DFT results

We ran hybrid DFT (HSE06) on Cs2SeS2 (Cmc21) (-3% uniaxial strain parallel to [001]) and found that its mean electron effective mass is 0.61 m_e.

When MnMgGe (P4/nmm) is calculated with WC (remark: doubtful: it includes the strain energy of another functional's geometry), the formation energy is -0.21 eV/atom.

We ran LAK on NbTa2B6 (R-3m) and found that its density of states within about 0.2 eV of the Fermi level is 0.315 states/eV per atom.

When In2VZr3C2 (P3m1) is calculated with hybrid DFT (HSE06), the bulk modulus is 132 GPa.

We ran PET-OMat-S (machine-learned potential) on Cu3Co4Si (I4/mmm) and found that its shear modulus (Hill average) is 63.01 GPa, its Young's modulus (Hill average) is 169.0 GPa, its elastic constant C11 is 323.4 GPa, its elastic constant C12 is 50.95 GPa, its elastic constant C13 is 164.4 GPa and its elastic constant C33 is 192.6 GPa.

We ran MVS on Ru3PtAl4 (R-3m) (-0.75% biaxial strain in the (0001) plane) and found that its density of states within about 0.2 eV of the Fermi level is 0.308 states/eV per atom.

We ran HSE06+D3(BJ) on ordered Hf0.25Ti0.25Zr0.5O2 (C2) and found that its computed smallest direct gap is 4.780 eV.

We ran DFT (LDA) on C5H11NO2 (P21/c) (at a pressure of 6 GPa) (remark: doubtful) and found that its mean electron effective mass is 3.46 m_e.

When WPt5 (P4/mmm) (at 5 GPa) is calculated with DFT-PBEsol, the volume is 14.8 Å³/atom.

When ordered Sn0.5Ge0.5C5 (P3m1) is calculated with DFT (r2SCAN), the volume is 9.1 Å³/atom.

When NiO (Fm-3m) (spins alternating (111) planes) is calculated with DFT (r2SCAN), the largest spin moment on one atom is 1.525 μB. Measurements on NiO (Fm-3m) find an ordered moment of 1.8 μB (for Ni, neutron diffraction).

We ran hybrid DFT (HSE06) on BaCoC2O6 (R-3m) (spins alternating (0001) planes) and found that its net magnetic moment is 0.00 μB/atom.

We ran PET-OMAD-S+D3(BJ) (machine-learned potential) on Cl (C2/m) and found that its energy relative to the I-43m structure is -109.3 meV/atom.

We ran DFT (r2SCAN) on CaSrBa2P2O (Immm) and found that its computed band gap is 0.76 eV.

When Ba4Sn2Sb5 (P2/m) is calculated with hybrid DFT (HSE06), the computed band gap is 0.00 eV.

When VMnPd6 (P4/mmm) (at 10 GPa) is calculated with DFT-PBEsol, the volume is 13.6 Å³/atom.

We ran DFT (LDA) on Sn3GeSi2 (I-4m2) and found that its computed band gap is 0.20 eV.

We ran DFT (r2SCAN) on Co2Rh3 (R-3m) and found that its formation energy is 0.05 eV/atom.

When Hg3MnSe4 (P-43m) ((111) plane strained biaxially by +1%) is calculated with DFT (LDA), the volume is 26.8 Å³/atom.

When ZnSe (R3m) (biaxially strained by +1.5% in the (0001) plane, cell otherwise fixed) is calculated with hybrid DFT (HSE06), the computed band gap is 2.21 eV. In the lab, unstrained ZnSe (F-43m) shows a band gap of 2.58 eV (298 K).

When CdBaAsF (P4/nmm) is calculated with DFT (r2SCAN), the computed band gap is 1.31 eV.

We ran hybrid DFT (HSE06) on ZnMnPbF6 (P312) (with the lattice vectors of BaMnZnF6) and found that its computed band gap is 4.46 eV.

We ran hybrid DFT (HSE06) on Ni7AuSn8 (P-3m1) and found that its elastic constant C33 is 198.0 GPa, its elastic constant C44 is 73.27 GPa, its Poisson's ratio (Hill average) is 0.327, its longitudinal speed of sound in a polycrystal is 4.467 km/s, its transverse speed of sound in a polycrystal is 2.265 km/s and its elastic Debye temperature is 290.7 K.

When ScC2 (C2/m) is calculated with DFT (LDA), the formation energy is -0.34 eV/atom.